LAK on r2SCAN geometries run on a-GaZnO (Ga:Zn = 5:1), O atom (bonded to 2 Ga; to 3 Ga without the defect; 2.70 Å from the defect) at an O vacancy (charge 0; the missing O was bonded to 3 Ga; nearest metals Ga at 1.5 Å, Ga at 1.8 Å, Ga at 2.4 Å, Zn at 3.2 Å and Ga at 3.5 Å) (remark: such values missed their lab check; a learned potential made the glass) finished: quadrupole coupling C_Q of ¹⁷O = 5.44 MHz